DFT results

DFT-r2SCAN predicts that monoclinic CuK₂H₂F₈ in #14 has a second-order elastic constant C11 of 39.7 GPa, a second-order elastic constant C12 of 17.2 GPa, a second-order elastic constant C13 of 13.4 GPa, a second-order elastic constant C22 of 39.8 GPa, a second-order elastic constant C23 of 8.7 GPa and a second-order elastic constant C33 of 23.8 GPa.
r2SCAN+U predicts that MnScO3 in P63cm has a second-order elastic constant C11 of 252 GPa, a second-order elastic constant C12 of 155 GPa, a second-order elastic constant C13 of 128 GPa, a second-order elastic constant C33 of 385 GPa and a second-order elastic constant C44 of 108 GPa.
DFT-r2SCAN gives montebrasite (LiAlPO₅H) a second-order elastic constant C24 of 8.9 GPa, a second-order elastic constant C25 of 0.0 GPa, a second-order elastic constant C26 of -4.0 GPa, a second-order elastic constant C34 of 0.7 GPa, a second-order elastic constant C35 of -2.6 GPa and a second-order elastic constant C36 of 7.3 GPa.
DFT-r2SCAN predicts that hexagonal InZn₅Ba₅ in #187 has a second-order elastic constant C11 of 41.6 GPa, a second-order elastic constant C12 of 20.4 GPa, a second-order elastic constant C13 of 13.1 GPa, a second-order elastic constant C33 of 50.1 GPa and a second-order elastic constant C44 of 13.6 GPa.